Computed values

Formula	Symmetry	Case	Method	ΔE_f [eV per atom]
tetragonal ordered Sn0.25Ge0.75	P-4m2, No. 115	-	r²SCAN	0.05
trigonal Ag18In8GaAl9O36	P-3m1, No. 164	-	r2SCANh	-1.64
tetragonal Mn3Al5	P4/mmm, No. 123	NM calculation	r²SCAN	-0.01
Ac2TeSe	R-3m	-	r2SCAN+rVV10	-1.97